First-principles data

TiAlSmCaO6 (Pc) / r²SCAN / volume: 11 Å³/atom
CrCs2O4 (Pnma), (102) surface plane, no spin / r²SCAN / surface energy: 0.2 J/m2
LuAl3S6 (R3m) / HSE06+D3 / calculated least direct gap: 3.22 eV / calculated band gap with spin-orbit coupling: 2.42 eV / density: 3.70 g/cm³ / energy above competing phases: 92 meV/atom
LiTm2PS2 (P-3m1) / r²SCAN / formation energy: -2.0 eV/atom